First-principles data

LDA on rescaled PBEsol geometries gives the close-packed B-type step (triangular microfacet) on the (111) surface of nickel disilicide (NiSi2) (fluorite structure, unreconstructed, one layer high) (remark: the same calculation in r2SCAN+rVV10 missed its lab check; not converged with the slab's thickness or the k-mesh) an E_step per unit length (extrapolated to L → ∞ from terrace widths L = 4.4–14.3 Å) of 105.1 meV/Å.

RPBE on rescaled PBEsol geometries gives the B step (close-packed, with a triangular microfacet) on the N-ended (111) surface of TiN in Fm-3m (unreconstructed, one layer high) (remark: the same calculation in r2SCAN+rVV10 missed its lab check; a single point with large forces left, so relaxing it would change the energy; may include a rearrangement that the flat terrace's cell can't make; the unreconstructed terrace may be unstable against steps) an E_step per unit length (extrapolated to L → ∞ from terrace widths L = 6.0–13.8 Å) of -205.4 meV/Å.